Computed values

Crystal  Symmetry  Theory  Theoretical band gap E_g [eV]
Al4PAs2Sb  Pm  revPBE  1.00